DFT results

compound & space group & method & C phonon band center [cm^-1] & H phonon band center [cm^-1] & N phonon band center [cm^-1] \\
\hline
C$_3$H$_4$N$_4$ & P$\bar{1}$, no. 2 & r2SCAN+rVV10 & 880 & 1695 & 681 \\